DFT-LDA predicts that HfO3Ra (Pm-3m, cubic) has a low-frequency dielectric constant of 33.